DFT results

Within DFT-LDA, orthorhombic CNNb2 (space group Pmma) is found to have a D(E) averaged from about 0.2 eV below to about 0.2 eV above EF of 0.472 states/eV per atom.